compound; symmetry; method; remark; net magnetization [Bohr magnetons per atom]
Zr2RuGa3; Pm; r²SCAN; -; 0.00
6H hexagonal perovskite Ba3SrTa2O9; -; HSE; -; 0.00
SmCu2Ge2; I4/mmm; r²SCAN; 4f moments left out; 0.00
LuWN2; Pnma; r2SCAN+rVV10; -; 0.00
BaCu2As2; I4/mmm; r2SCAN+rVV10; -; 0.00
MgCoZn; P-4m2; r²SCAN; the magnetic order is undecided; 0.53
K2Ga3; I4/mmm; r²SCAN; -; 0.00
GeBrF; Pnma; r2SCAN+rVV10; -; 0.00
Ag3Au2Sn; Fddd; GGA-PBEsol; -; 0.00
Zn2InPN4; Pmn21; r2SCAN+rVV10; -; 0.00
Zr2BSb; P63/mmc; r²SCAN; -; 0.00
BaGeTeO6; P-6c2; r2SCAN+rVV10; -; 0.00
zinc-blende FeN; F-43m; GGA-PBEsol; -; 0.00
ordered In0.5Al0.5Se; I4/mcm; HSEsol; -; 0.00
Ag3Ge; I4/mmm; r²SCAN; -; 0.00
Sc6GeS3; P21/m; r²SCAN; -; 0.00
TlCoTe2; P-3m1; r2SCAN+rVV10; -; 0.00
Rh3In2S2 shandite; -; r²SCAN; -; 0.00
CuZn7; Fm-3m; r²SCAN; -; 0.00
BaMg2Pb2; P4/nmm; r²SCAN; -; 0.00
Ca2TaMoO6; P21/c; r²SCAN; -; 0.00
Tl2S5; P212121; r2SCAN+rVV10; -; 0.00
MgCu2-type SrPt2; -; r²SCAN; -; 0.00
Ta2Se; P4/nmm; rev-vdW-DF2; -; 0.00
Ba2ZnGe2O7; P-421m; r2SCAN+U; -; 0.00
Sr2Zn3Si; Fmmm; r2SCAN+rVV10; -; 0.00
Cd4Al6O12Te; I-43m; HSE; -; 0.00
Y3NiSn2; Pnma; r2SCAN+rVV10; the magnetic order is undecided; 0.13
NiTi2(PO4)3; R-3c; r2SCAN+U; the magnetic order is undecided; 0.17
Ga2Se5; C2/m; rev-vdW-DF2; -; 0.00
PbSiTe2; Pm; r2SCAN+rVV10; -; 0.00
Tb2SeS2; Pnma; r²SCAN; 4f moments left out; 0.00